Compound  System  Method  Remark  Vacuum-level shift upon adsorption (vs. the adsorbate-free surface) [eV]
hydroxylated alpha-phase Al2O3 (0001) with 15.3 × 10¹⁴ bridging OH groups per cm²  adsorbed product of the step O-H* + Si2H6 → O-SiH3* + SiH4, at a coverage of 0.73/nm²  r2SCAN on r2SCAN+rVV10 geometries  the product may have lower forms  0.27
hydroxylated m-HfO2(001) at a bridging OH coverage of 7.6 nm⁻²  adsorbed product of the step O-H* + HfCl4 → O-HfCl3* + HCl, at a coverage of 0.95/nm²  r2SCAN on r2SCAN+rVV10 geometries  the product may have lower forms  1.06
Si(111), with one H on each top Si atom  reacted N2O (split into N2 (with no bond to the surface) and O (on Si)), coverage 0.87 per nm²  r2SCAN on r2SCAN+rVV10 geometries  other products may be lower  0.09
α-cristobalite SiO2(101) slab with single (Q3) silanols at a coverage of 4.9 nm⁻²  reacted HNEtMe (turned into C3H10N (with H from the slab, with no bond to the surface)), at a coverage of 0.61/nm²  r2SCAN on r2SCAN+rVV10 geometries  other products may be lower  -0.74
amorphous Si3N4 surface with 4.3 NH2 and 4.3 NH groups per nm²  intact adsorbed Cl2, at a coverage of 0.86/nm²  r2SCAN on r2SCAN+rVV10 geometries  one small patch, and a learned potential made the glass; the surface is metastable, as it has a lower form  0.88
clean AlN(10-10) slab  reacted EtOH (split into C2H5O (on Al) and H (on N)), at a coverage of 1.08/nm²  r2SCAN on r2SCAN+rVV10 geometries  other products may be lower  -0.20